Calculated properties

r2SCAN-D4/SMD//B3LYP-D4 predicts that aqueous Sn-O scission with OH⁻ as the etching species (Sn(OH)3-OSn(OH)3 cluster for SnO2) (extra explicit H2O: 3, etchant: 1 mol/L, reaction type: hydrolysis) (remark: this method missed its lab check; the metal has fewer neighbors than in many solids, so may react far more easily than its film; the metal may hold too few waters; ωB97M-V's barriers on metals are below measured ones; forms with a further bridge, which can be much lower, were left out) has a Gibbs energy barrier at 25 °C (largest rise from the reactants or any minimum reached first) of 45.4 kJ/mol and a log10 of the Eyring rate per bond in s⁻¹ (25 °C, 1 mol/L of etchant) of 4.8.
ωB97M-V/C-PCM//B3LYP-D4 gives the reaction in water in which peracetic acid oxidizes the Si–Si bond of SiF3–SiH(SiH3)2 (a molecular model of silicon) (stepwise oxidative pathway, 1 M etchant, 3 added explicit waters) (remark: this method missed its lab check) a Gibbs energy barrier at 25 °C (largest rise from the reactants or any minimum reached first) of 62.6 kJ/mol and a log10 of the Eyring rate per bond in s⁻¹ (25 °C, 1 mol/L of etchant) of 1.8.
LC-ωPBE-D3(BJ)/SMD//B3LYP-D4 gives HBr-mediated Zn–Se bond scission in the ZnSe model cluster Zn(OH)(H2O)2-SeH in water (alternative to the most favorable pathway found, direct with no intermediate adduct, 3 additional explicit H₂O, 1 M preformed etchant complex) (remark: this method missed its lab check; the metal has fewer neighbors than in many solids, so may react far more easily than its film; the metal may hold too few waters; ωB97M-V's barriers on metals are below measured ones) a Gibbs energy barrier at 25 °C (largest rise from the reactants or any minimum reached first) of 59.8 kJ/mol.
ωB97M-V/SMD//B3LYP-D4 gives aqueous Si-O scission with OH⁻ as the etching species (Si(OSiH3)(OH)2-OSiH3 cluster for SiO2) (no additional explicit waters, 1 M etchant, associative pathway) (remark: this method missed its lab check; with so few waters the barrier may be far off) a Gibbs energy barrier at 25 °C (largest rise from the reactants or any minimum reached first) of 55.9 kJ/mol and a log10 of the Eyring rate per bond in s⁻¹ (25 °C, 1 mol/L of etchant) of 3.0.
ωB97M-V/C-PCM//B3LYP-D4 predicts that the aqueous cleavage of the Sn-O bond of Sn(OH)3-OSi(OH)3 (a cluster model of a silicate of Sn) by HF2⁻ (3 further explicit waters, etchant at 1 mol/L, a path on which the metal first binds the new group) (remark: this method missed its lab check; the metal has fewer neighbors than in many solids, so may react far more easily than its film; the metal may hold too few waters; ωB97M-V's barriers on metals are below measured ones; forms with a further bridge, which can be much lower, were left out) has a Gibbs energy barrier at 25 °C (largest rise from the reactants or any minimum reached first) of 48.3 kJ/mol and a log10 of the Eyring rate per bond in s⁻¹ (25 °C, 1 mol/L of etchant) of 4.3.
PBE0-D3(BJ)/SMD//B3LYP-D4 predicts that aqueous PAA/HF oxidation of the edge SiHF-Si bond on an H-terminated Si10 cage representing Si(100) (microsolvated with 3 more H2O, 1 mol/L etchant, pre-formed etchant complex, alternative route, oxidation in a single step) (remark: this method missed its lab check) has a Gibbs energy barrier at 25 °C (largest rise from the reactants or any minimum reached first) of 73.0 kJ/mol.
r2SCAN-D4/SMD//B3LYP-D4 gives the reaction in which OH⁻, accompanied by N(CH3)4⁺, splits the Si–N bond of the silicon nitride model fragment Si(NHSiH3)(OH)2-NHSiH3 in an aqueous medium (associative reaction path, 1 M etchant as a preformed complex, 3 added explicit waters) (remark: this method missed its lab check; ωB97M-V's Si-N barriers are far below those from measured etch rates) a Gibbs energy barrier at 25 °C (largest rise from the reactants or any minimum reached first) of 56.4 kJ/mol and a log10 of the Eyring rate per bond in s⁻¹ (25 °C, 1 mol/L of preassociated etchant) of 2.9.
ωB97M-V/C-PCM//B3LYP-D4 predicts that aqueous Si-O scission with HF2⁻ as the etching species (SiF3-OSiH3 cluster for SiO2) (associative alternative to the lowest reaction path identified, at 1 M etchant with 4 more explicit waters) (remark: this method missed its lab check) has a Gibbs energy barrier at 25 °C (largest rise from the reactants or any minimum reached first) of 29.8 kJ/mol.
LC-ωPBE-D3(BJ)/SMD//B3LYP-D4 gives Si–Si bond cleavage by water in the Si cluster model Si(SiH3)(OH)2-SiH3 in the aqueous phase (6 additional explicit water molecules, pure water, associative mechanism) (remark: this method missed its lab check) a Gibbs energy barrier at 25 °C (largest rise from the reactants or any minimum reached first) of 92.6 kJ/mol and a log10 of the Eyring rate per bond in s⁻¹ (25 °C, in pure water) of -3.4.
r2SCAN-D4/SMD//B3LYP-D4 predicts that aqueous Si-N scission with H2PO4⁻ as the etching species (Si(CH3)(NH2)2-NHSiH3 cluster for SiCN) (3 added explicit waters, c(etchant) = 1 mol/L, along the associative path) (remark: this method missed its lab check; probably overstates the barrier, as another protonated group would leave first; ωB97M-V's Si-N barriers are far below those from measured etch rates) has a Gibbs energy barrier at 25 °C (largest rise from the reactants or any minimum reached first, even off the path) of 38.8 kJ/mol and a log10 of the Eyring rate per bond in s⁻¹ (25 °C, 1 mol/L of etchant) of 6.0.
r2SCAN-D4/SMD//B3LYP-D4 predicts that the aqueous cleavage of the Si-H bond of SiH-H on an edge of a ten-atom cage cut from silicon and capped with H, as on a (100) face (a cluster model of silicon) by acid hydrolysis with H3O⁺ (direct mechanism with no adduct intermediate, 3 additional explicit waters, etchant concentration 1 mol/L) (remark: this method missed its lab check; probably too high, as the hydronium must stay beside the bond) has a Gibbs energy barrier at 25 °C (largest rise from the reactants or any minimum reached first) of 126.1 kJ/mol and a log10 of the Eyring rate per bond in s⁻¹ (25 °C, 1 mol/L of etchant) of -9.3.
LC-ωPBE-D3(BJ)/SMD//B3LYP-D4 predicts that Si–N bond cleavage by aqueous H2PO4⁻ in the silicon nitride cluster model Si(NH2)(OH)2-N(SiH3)2 (3 added explicit waters, c(etchant) = 1 mol/L, along the associative path) (remark: this method missed its lab check; probably overstates the barrier, as another protonated group would leave first; ωB97M-V's Si-N barriers are far below those from measured etch rates) has a Gibbs energy barrier at 25 °C (largest rise from the reactants or any minimum reached first) of 41.7 kJ/mol and a log10 of the Eyring rate per bond in s⁻¹ (25 °C, 1 mol/L of etchant) of 5.5.
ωB97M-V/SMD//B3LYP-D4 gives the Si–F bond-breaking reaction of Si(OH)3-F with water in the aqueous phase (with 1 more explicit water, in pure H2O, adduct-forming associative path) (remark: this method missed its lab check) a Gibbs energy barrier at 25 °C (largest rise from the reactants or any minimum reached first) of 95.4 kJ/mol and a log10 of the Eyring rate per bond in s⁻¹ (25 °C, in pure water) of -3.9.
ωB97M-V/SMD//B3LYP-D4 predicts that the aqueous cleavage of the Ga-N bond of GaF2(H2O)-NHGa(OH)2(H2O) (a cluster model of GaN) by HF with H3O⁺ (3 further explicit waters, etchant at 1 mol/L, its parts already together, a path on which the metal first binds the new group) (remark: this method missed its lab check; the metal has fewer neighbors than in many solids, so may react far more easily than its film; the metal may hold too few waters; ωB97M-V's barriers on metals are below measured ones; forms with a further bridge, which can be much lower, were left out) has a Gibbs energy barrier at 25 °C (largest rise from the reactants or any minimum reached first) of 60.6 kJ/mol and a log10 of the Eyring rate per bond in s⁻¹ (25 °C, 1 mol/L of preassociated etchant) of 2.2.
ωB97M-V/C-PCM//B3LYP-D4 gives the aqueous cleavage of the Si-Si bond of SiHF2-SiH3 (a cluster model of silicon) by OH⁻ with N(CH3)4⁺ (3 further explicit waters, etchant at 1 mol/L, its parts already together, an alternative to the lowest path found, associative path) (remark: this method missed its lab check; rough, as a constrained structure stands in for a saddle) a Gibbs energy barrier at 25 °C (largest rise from the reactants or any minimum reached first) of 52.8 kJ/mol.
ωB97M-V/C-PCM//B3LYP-D4 predicts that the aqueous cleavage of the Si-H bond of SiH2(SiH3)-H (a cluster model of silicon) by F⁻ with NH4⁺ (3 further explicit waters, etchant at 1 mol/L, its parts already together, associative path) (remark: this method missed its lab check) has a Gibbs energy barrier at 25 °C (largest rise from the reactants or any minimum reached first) of 90.7 kJ/mol and a log10 of the Eyring rate per bond in s⁻¹ (25 °C, 1 mol/L of preassociated etchant) of -3.1.
ωB97M-V/SMD//B3LYP-D4 predicts that the aqueous oxidation of the Si-Si bond of Si(OH)2-Si on an edge of a ten-atom cage cut from silicon and capped with H, as on a (100) face (a cluster model of silicon) by ClO⁻ (3 further explicit waters, etchant at 1 mol/L, an alternative to the lowest path found, multistep oxidation) (remark: this method missed its lab check; only the oxidant's O transfer was searched, and its Cl transfer may be much faster) has a Gibbs energy barrier at 25 °C (largest rise from the reactants or any minimum reached first) of 44.0 kJ/mol.
LC-ωPBE-D3(BJ)/SMD//B3LYP-D4 predicts that the aqueous cleavage of the Si-N bond of Si(NH2)(OH)2-NHSiH3 (a cluster model of silicon nitride) by OH⁻ with N(CH3)4⁺ (3 further explicit waters, etchant at 1 mol/L, its parts already together, associative path) (remark: this method missed its lab check; probably overstates the barrier, as another protonated group would leave first; ωB97M-V's Si-N barriers are far below those from measured etch rates) has a Gibbs energy barrier at 25 °C (largest rise from the reactants or any minimum reached first) of 61.8 kJ/mol and a log10 of the Eyring rate per bond in s⁻¹ (25 °C, 1 mol/L of preassociated etchant) of 2.0.
ωB97M-V/C-PCM//B3LYP-D4 predicts that the aqueous cleavage of the Si-O bond of Si(OSiH3)(OH)2-OH (a cluster model of SiO2) by H2PO4⁻ (3 further explicit waters, etchant at 1 mol/L, associative path) (remark: this method missed its lab check) has a Gibbs energy barrier at 25 °C (largest rise from the reactants or any minimum reached first) of 42.8 kJ/mol and a log10 of the Eyring rate per bond in s⁻¹ (25 °C, 1 mol/L of etchant) of 5.3.
r2SCAN-D4/SMD//B3LYP-D4 gives the aqueous cleavage of the Ti-N bond of TiF3-NH2 (a cluster model of the oxidised surface of a nitride of Ti) by OH⁻ (3 further explicit waters, etchant at 1 mol/L, hydrolysis) (remark: this method missed its lab check; the metal has fewer neighbors than in many solids, so may react far more easily than its film; the metal may hold too few waters; ωB97M-V's barriers on metals are below measured ones) a Gibbs energy barrier at 25 °C (largest rise from the reactants or any minimum reached first) of 28.5 kJ/mol and a log10 of the Eyring rate per bond in s⁻¹ (25 °C, 1 mol/L of etchant) of 7.8.
PBE0-D3(BJ)/SMD//B3LYP-D4 predicts that acid attack by aqueous H3O⁺ on the silicon nitride model cluster Si(NH2)2(OH)-NHSiH3 with hydrolysis of its Si–N bond (6 added explicit waters, c(etchant) = 1 mol/L, along the associative path) (remark: this method missed its lab check; probably overstates the barrier, as another protonated group would leave first; ωB97M-V's Si-N barriers are far below those from measured etch rates) has a Gibbs energy barrier at 25 °C (largest rise from the reactants or any minimum reached first) of 59.2 kJ/mol and a log10 of the Eyring rate per bond in s⁻¹ (25 °C, 1 mol/L of etchant) of 2.4.
PBE0-D3(BJ)/SMD//B3LYP-D4 gives H2F3⁻-induced Si–O bond scission in Si(OSiH3)(CH3)2–OSiH3 (low-k OSG cluster model) in aqueous solution (3 added explicit waters, c(etchant) = 1 mol/L, along the associative path) (remark: this method missed its lab check; a lower path may exist) a Gibbs energy barrier at 25 °C (largest rise from the reactants or any minimum reached first) of 82.9 kJ/mol and a log10 of the Eyring rate per bond in s⁻¹ (25 °C, 1 mol/L of etchant) of -1.7.
ωB97M-V/C-PCM//B3LYP-D4 predicts that Si–O bond cleavage in SiF3-OAl(OH)2(H2O) (aluminum silicate cluster model) by HF with H3O⁺ in aqueous solution (associative reaction path, 1 M etchant as a preformed complex, 3 added explicit waters) (remark: this method missed its lab check; the metal has fewer neighbors than in many solids, so may react far more easily than its film; the metal may hold too few waters; forms with a further bridge, which can be much lower, were left out) has a Gibbs energy barrier at 25 °C (largest rise from the reactants or any minimum reached first) of 42.8 kJ/mol and a log10 of the Eyring rate per bond in s⁻¹ (25 °C, 1 mol/L of preassociated etchant) of 5.3.
ωB97M-V/C-PCM//B3LYP-D4 gives the aqueous cleavage of the Si-Si bond of SiF3-Si(OH)3 (a cluster model of silicon) by HF (3 further explicit waters, etchant at 1 mol/L, associative path) (remark: this method missed its lab check) a Gibbs energy barrier at 25 °C (largest rise from the reactants or any minimum reached first, even off the path) of 85.8 kJ/mol and a log10 of the Eyring rate per bond in s⁻¹ (25 °C, 1 mol/L of etchant) of -2.2.
PBE0-D3(BJ)/SMD//B3LYP-D4 predicts that the aqueous scission of the germanium–silicon bond in GeH3-SiH3 (a molecular model for SiGe) by HF in the presence of H3O⁺ (microsolvated by 3 additional H2O, c(preassociated etchant) = 1 mol/L, direct path without an adduct) (remark: this method missed its lab check; ωB97M-V's barriers for Ge and SiGe are far above those from measured etch rates) has a Gibbs energy barrier at 25 °C (largest rise from the reactants or any minimum reached first) of 186.5 kJ/mol and a log10 of the Eyring rate per bond in s⁻¹ (25 °C, 1 mol/L of preassociated etchant) of -19.9.
LC-ωPBE-D3(BJ)/SMD//B3LYP-D4 gives the cleavage by aqueous HCl of the Sn–N bond in a Sn(OH)3-NHSn(OH)3 cluster modeling the oxidized surface of tin nitride (3 more waters included explicitly, 1 mol dm⁻³ etchant with its components already associated, metal first takes up the new ligand) (remark: this method missed its lab check; the metal has fewer neighbors than in many solids, so may react far more easily than its film; the metal may hold too few waters; ωB97M-V's barriers on metals are below measured ones; forms with a further bridge, which can be much lower, were left out) a Gibbs energy barrier at 25 °C (largest rise from the reactants or any minimum reached first) of 72.9 kJ/mol and a log10 of the Eyring rate per bond in s⁻¹ (25 °C, 1 mol/L of preassociated etchant) of 0.0.
DLPNO-CCSD(T)/CBS//B3LYP-D4 plus ωB97M-V/SMD solvation predicts that Si-Si bond cleavage in SiH(SiH3)2-SiH3 (a cluster model of silicon) by HF2⁻ in aqueous solution (associative alternative to the lowest reaction path identified, at 1 M etchant with 2 more explicit waters) (remark: this method missed its lab check) has a Gibbs energy barrier at 25 °C (largest rise from the reactants or any minimum reached first) of 119.5 kJ/mol.
r2SCAN-D4/SMD//B3LYP-D4 predicts that the Si–O bond-breaking reaction with two HF in aqueous etching of SiO2, modeled by the Si(OSiH3)(OH)F-OSiH3 cluster (associative reaction path, 1 M etchant as a preformed complex, 3 added explicit waters) (remark: this method missed its lab check) has a Gibbs energy barrier at 25 °C (largest rise from the reactants or any minimum reached first) of 43.8 kJ/mol and a log10 of the Eyring rate per bond in s⁻¹ (25 °C, 1 mol/L of preassociated etchant) of 5.1.
PBE0-D3(BJ)/SMD//B3LYP-D4 predicts that the aqueous oxidation of the Ge-Ge bond of GeH-Ge at a corner of a ten-atom cage cut from germanium and capped with H, as on a (111) face (a cluster model of germanium) by H2O2 (concerted oxidation with 3 additional explicit waters, etchant concentration 1 mol L⁻¹) (remark: this method missed its lab check; B3LYP-D4 and ωB97M-V disagree, so the saddle may be misplaced; ωB97M-V's barriers for Ge and SiGe are far above those from measured etch rates) has a Gibbs energy barrier at 25 °C (largest rise from the reactants or any minimum reached first) of 149.3 kJ/mol and a log10 of the Eyring rate per bond in s⁻¹ (25 °C, 1 mol/L of etchant) of -13.4.
ωB97M-V/C-PCM//B3LYP-D4 gives Ge-Ge bond oxidation by ClO⁻ in water (Ge cluster model Ge(GeH3)2(OH)-GeH3) (concerted oxidation with 3 additional explicit waters, etchant concentration 1 mol L⁻¹) (remark: this method missed its lab check; only the oxidant's O transfer was searched, and its Cl transfer may be much faster; ωB97M-V's barriers for Ge and SiGe are far above those from measured etch rates) a Gibbs energy barrier at 25 °C (largest rise from the reactants or any minimum reached first) of 84.1 kJ/mol and a log10 of the Eyring rate per bond in s⁻¹ (25 °C, 1 mol/L of etchant) of -1.9.
DLPNO-CCSD(T)/CBS//B3LYP-D4 plus ωB97M-V/SMD solvation predicts that Si–N bond cleavage by aqueous H2F3⁻ in the silicon nitride cluster model Si(NH2)(OH)2-NH2 (associative alternative to the lowest reaction path identified, at 1 M etchant with 3 more explicit waters) (remark: this method missed its lab check; ωB97M-V's Si-N barriers are far below those from measured etch rates) has a Gibbs energy barrier at 25 °C (largest rise from the reactants or any minimum reached first) of 38.0 kJ/mol.
ωB97M-V/C-PCM//B3LYP-D4 predicts that the aqueous cleavage of the Si-O bond of Si(OH)3-OSiH3 (a cluster model of SiO2) by OH⁻ (6 further explicit waters, etchant at 1 mol/L, associative path) (remark: this method missed its lab check) has a Gibbs energy barrier at 25 °C (largest rise from the reactants or any minimum reached first) of 56.1 kJ/mol and a log10 of the Eyring rate per bond in s⁻¹ (25 °C, 1 mol/L of etchant) of 3.0.